gaseous SeMe(iPr), name: isopropyl(methyl)selenium by binary-encounter-Bethe (BEB) theory on Hartree-Fock orbitals with an ωB97M-V threshold (remark: not checked against measurements) -> total electron-impact ionization cross section at 70 eV 15.5 Å², total electron-impact ionization cross section at 100 eV 14.8 Å², total electron-impact ionization cross section at 200 eV 11.4 Å², total electron-impact ionization cross section at 500 eV 6.53 Å², total electron-impact ionization cross section at 1000 eV 3.92 Å²